Simulation summary

Compound & Symmetry & Case & Functional & Remark & Result \\
\hline
InP & F-43m & interstitial Li at the In core of the Lomer edge dislocation, Burgers vector 1/2⟨110⟩, line along ⟨110⟩, glide plane (001), core structure: 5/7 ring, one defect per 16.7 Å of line & r²SCAN & this method missed its lab check in Si; includes the potential of a charged line, which depends on the cell; the crystal between the cell's cores is strongly sheared & binding energy to the dislocation in charge state +1 (positive = attractive) 0.47 eV \\
W & Im-3m & interstitial Cl at the 1/2⟨111⟩ edge dislocation, Burgers vector 1/2⟨111⟩, line along ⟨112⟩, glide plane (110), one defect per 7.7 Å of line & PBEsol & the same calculation in r2SCAN missed its lab check & defect–dislocation binding energy, positive for attraction 6.13 eV \\
silicon carbide (SiC) & P6$_3$mc, no. 186 & O on C's site at the C core of the basal 90° Shockley partial, 4H polytype, Burgers vector 1/3⟨1-100⟩, line along ⟨11-20⟩, glide plane (0001), core structure: glide set, with the double-period reconstruction, one defect per 12.3 Å of line & HSE06 on r²SCAN geometries & the same calculation in r2SCAN missed its lab check in Si & dislocation binding energy for a Fermi level 0.49 eV above the valence band maximum, positive if attractive 0.62 eV; dislocation binding energy for a Fermi level 2.91 eV above the valence band maximum, positive if attractive 4.15 eV \\
gallium arsenide (GaAs) & F$\bar{4}$3m, no. 216 & Be on Ga's site at the Ga core of the 90° Shockley partial, Burgers vector 1/6⟨112⟩, line along ⟨110⟩, glide plane (111), core structure: glide set, with the double-period reconstruction, one defect per 16.0 Å of line & dielectric-dependent r²SCAN hybrid on r²SCAN geometries & the same calculation in r2SCAN missed its lab check in Si; includes the potential of a charged line, which depends on the cell & E$_b$ to the dislocation (E$_b$ > 0 attractive), E$_F$ at midgap, q$_{core}$ = +1, q$_{bulk}$ = -1 0.15 eV \\
silicon (Si) & Fd$\bar{3}$m, no. 227 & Ge on Si's site at the 90° Shockley partial, Burgers vector 1/6⟨112⟩, line along ⟨110⟩, glide plane (111), core structure: glide set, with the double-period reconstruction, one defect per 15.4 Å of line & r²SCAN & this method missed its lab check & dislocation binding energy for a Fermi level 0.07 eV above the valence band maximum, positive if attractive 0.09 eV; dislocation binding energy for a Fermi level 0.59 eV above the valence band maximum, positive if attractive 0.09 eV \\
GaN & P63mc & S on N's site at the threading edge (a-type) dislocation, Burgers vector 1/3⟨11-20⟩, line along [0001], glide plane (1-100), core structure: 5/7 ring, one defect per 10.4 Å of line & dielectric-dependent r²SCAN hybrid on r²SCAN geometries & the same calculation in r2SCAN missed its lab check in Si & binding energy to the dislocation in charge state +1 (positive = attractive) 1.77 eV \\
titanium (Ti) & P6$_3$/mmc, no. 194 & interstitial F at the prismatic ⟨a⟩ edge dislocation, 1/3⟨11-20⟩(1$\bar{1}$00) slip system, line direction ξ = [0001], 1 defect per 9.2 Å of line length & RPBE on PBEsol geometries & the same calculation in r2SCAN missed its lab check in other metals & defect–dislocation binding energy, positive for attraction 0.29 eV \\
iridium (Ir) & Fm$\bar{3}$m, no. 225 & Ge on Ir's site at the 1/2⟨110⟩ 60° dislocation, 1/2⟨110⟩(111) slip system, dislocation line along ⟨110⟩, one defect every 8.1 Å along the dislocation & PBEsol & the same calculation in r2SCAN missed its lab check in other metals & defect–dislocation binding energy, positive for attraction 0.73 eV \\
ruthenium (Ru) & P6$_3$/mmc, no. 194 & Ag on Ru's site at the prismatic ⟨a⟩ edge dislocation, 1/3⟨11-20⟩(1$\bar{1}$00) slip system, line direction ξ = [0001], 1 defect per 8.5 Å of line length & RPBE on PBEsol geometries & the same calculation in r2SCAN missed its lab check in other metals & defect–dislocation binding energy, positive for attraction 1.55 eV \\
Ta & Im-3m & Ge on Ta's site at the 1/2⟨111⟩ edge dislocation, Burgers vector 1/2⟨111⟩, line along ⟨112⟩, glide plane (110), one defect per 8.0 Å of line & PBEsol & the same calculation in r2SCAN missed its lab check & defect–dislocation binding energy, positive for attraction 0.82 eV \\
molybdenum (Mo) & Im$\bar{3}$m, no. 229 & Pd on Mo's site at the 1/2⟨111⟩ screw dislocation, b = 1/2⟨111⟩, ξ ∥ ⟨111⟩, defect repeated periodically every 8.1 Å along the line & RPBE on PBEsol geometries & the same calculation in r2SCAN missed its lab check in other metals & defect–dislocation binding energy, positive for attraction 0.95 eV \\
Au & Fm-3m & W on Au's site at the 1/2⟨110⟩ 60° dislocation, Burgers vector 1/2⟨110⟩, line along ⟨110⟩, glide plane (111), one defect per 8.7 Å of line & r²SCAN on PBEsol geometries & this method missed its lab check in other metals; relaxed with another moment than this method's; only the best place tried, as it's hardly bound or is repelled & defect–dislocation binding energy, positive for attraction -0.02 eV \\
aluminum nitride (AlN) & P6$_3$mc, no. 186 & Fe on Al's site at the threading edge (a-type) dislocation, Burgers vector 1/3⟨11-20⟩, line along [0001], glide plane (1-100), core structure: 4 ring, one defect per 10.0 Å of line & r²SCAN & this method missed its lab check in Si; the clean core has a lower form, which was corrected for; the core shifts or is rebuilt, so it depends on the defects' spacing & dislocation binding energy for a Fermi level 0.56 eV above the valence band maximum, positive if attractive 1.09 eV; dislocation binding energy for a Fermi level 3.09 eV above the valence band maximum, positive if attractive 1.89 eV \\
cobalt (Co) & P6$_3$/mmc, no. 194 & interstitial H at the basal ⟨a⟩ edge dislocation, 1/3⟨11-20⟩(0001) slip system, line direction ξ = ⟨1-100⟩, 1 defect per 8.7 Å of line length & r²SCAN on RPBE geometries & this method missed its lab check in other metals; this method wrongly puts fcc cobalt below hcp & defect–dislocation binding energy, positive for attraction 0.04 eV \\
rhodium (Rh) & Fm$\bar{3}$m, no. 225 & Mg on Rh's site at the 1/2⟨110⟩ edge dislocation, 1/2⟨110⟩(111) slip system, dislocation line along ⟨112⟩, one defect every 9.3 Å along the dislocation & RPBE on PBEsol geometries & the same calculation in r2SCAN missed its lab check in other metals & defect–dislocation binding energy, positive for attraction 0.45 eV \\
germanium (Ge) & Fd$\bar{3}$m, no. 227 & interstitial Cu at the Lomer edge dislocation, Burgers vector 1/2⟨110⟩, line along ⟨110⟩, glide plane (001), core structure: 5/7 ring, one defect per 16.1 Å of line & dielectric-dependent r²SCAN hybrid on r²SCAN geometries & the same calculation in r2SCAN missed its lab check in Si; an electronic state is unsure; the crystal between the cell's cores is strongly sheared & binding energy to the dislocation in charge state +1 (positive = attractive) 0.41 eV \\
Cu & Fm-3m & Sb on Cu's site at the 1/2⟨110⟩ edge dislocation, Burgers vector 1/2⟨110⟩, line along ⟨112⟩, glide plane (111), one defect per 8.7 Å of line & PBEsol & the same calculation in r2SCAN missed its lab check & defect–dislocation binding energy, positive for attraction 0.49 eV \\